LDA gives an I atom occupying a Se lattice site in BeSe (space group P4/nmm) (1 of 16 replaced) (remark: doubtful: it includes the strain energy of another functional's geometry) a ΔE_sub of 2.39 eV.
mBEEF gives a Ti atom occupying a Sn lattice site in L12 SnPt3 (space group Pm-3m) (1 of 8 replaced) (remark: doubtful: it includes the strain energy of another functional's geometry) a ΔE_sub of -2.31 eV.
r2SCAN gives Pt substituting for Si in C40 CrSi2 (space group P6222) (1 in 18) a ΔE_sub of 1.32 eV.
HSE06 gives Mg substituting for In (site 5 of 5) in In5Al2N3As4 (space group R3m) (1 in 15) a ΔE_sub of -0.70 eV.
r²SCAN+SOC predicts that a Sn atom occupying a Ga lattice site (site 3 of 4) in ordered In0.2Ga0.8P0.8As0.2 (space group Imm2) (1 of 12 replaced) (remark: doubtful: it includes the strain energy of another functional's geometry) has a ΔE_sub of 1.96 eV.
r2SCAN gives a S atom occupying an O lattice site in delafossite InCuO2 (1 of 14 replaced) a ΔE_sub of 2.41 eV.
r²SCAN+SOC gives an In atom occupying a Zn lattice site in GaZn2Ir2 (space group P4/mbm) (1 of 12 replaced) (remark: doubtful: it includes the strain energy of another functional's geometry) a ΔE_sub of 0.25 eV.
r2SCAN gives La substituting for Ba (13-fold site) in Ba5GaSi2 (space group Fmmm) (1 in 20) a ΔE_sub of -0.23 eV.
PBEsol predicts that a Bi atom occupying a Ge lattice site (9-fold site) in Ca5Ge3H (space group Fmmm) (1 of 12 replaced) has a ΔE_sub of -0.33 eV.
r²SCAN+rVV10 predicts that a Sb atom occupying a Pt lattice site in Pt2CaO4 (space group P42/mmc) (1 of 8 replaced) has a ΔE_sub of -2.22 eV.
LDA predicts that I substituting for Se in Cu2HgSiSe2Te2 (space group C2) (1 in 8) (remark: doubtful: it includes the strain energy of another functional's geometry) has a ΔE_sub of 0.80 eV.
PBEsol predicts that an O atom occupying a N lattice site (next to 6 Mo) in Mo6Ti2CN3 (space group C2) (1 of 9 replaced) has a ΔE_sub of -0.67 eV.
PBEsol predicts that a Rb atom occupying a K lattice site in RuYKH6 (space group F-43m) (1 of 8 replaced) has a ΔE_sub of 0.87 eV.
MACE-MPA-0 (machine-learned potential) predicts that a H atom occupying an O lattice site (site 1 of 5) in triclinic CaGe2O5 (1 of 20 replaced) (remark: doubtful) has a ΔE_sub of 3.41 eV.
SOGGA11 predicts that Mn substituting for Co (6-fold site) in Sc3Co2In4 (space group P-6) (1 in 6) (remark: doubtful: it includes the strain energy of another functional's geometry) has a ΔE_sub of 0.51 eV.
SOGGA gives an As atom occupying a Se lattice site in ordered HgS0.5Se0.5 (space group I-42d) (1 of 10 replaced) a ΔE_sub of 1.23 eV.
HSE06 gives a Zn atom occupying a Bi lattice site in BiYO3 (space group C2/c) (1 of 8 replaced) a ΔE_sub of 1.67 eV.
r2SCAN gives a Ti atom occupying a Zr lattice site in ZrSc2N3 (space group P-3m1) (1 of 4 replaced) a ΔE_sub of 0.34 eV.
PBEsol gives a S atom occupying a P lattice site in ordered GaP0.5Sb0.5 (space group I-42d) (1 of 10 replaced) a ΔE_sub of 0.41 eV.
MACE-MPA-0 (machine-learned potential) predicts that a W atom occupying a Nb lattice site (site 1 of 5) in SnZnNb14 (space group P4/mmm) (1 of 28 replaced) has a ΔE_sub of -0.30 eV.
r²SCAN+rVV10 predicts that Fe substituting for Mo in wolframite-type MgMoO4 (space group P2/c) (1 in 4) has a ΔE_sub of 6.37 eV.
rev-vdW-DF2 predicts that a C atom occupying an As lattice site in Sb2AsS2 (space group C2/m) (1 of 6 replaced) (remark: doubtful: it includes the strain energy of another functional's geometry) has a ΔE_sub of 3.14 eV.
r2SCAN gives a Ge atom occupying a Zn lattice site in chalcopyrite ZnSiAs2 (space group I-42d) (1 of 10 replaced) a ΔE_sub of 2.49 eV.
r2SCAN predicts that an Au atom occupying a Co lattice site in AlNiCoTi (space group F-43m) (1 of 8 replaced) has a ΔE_sub of 0.42 eV.